Computed values

1. atomic Br adsorbed on bare C54-TiSi2(001), coverage 0.64 per nm²: optB88-vdW (remark: the clean slab may have lower forms; the thin slab distorts; the surface is metastable, as it has a lower form; a bond of the surface opens) shortest bond from adsorbate Br to surface Ti 2.66 Å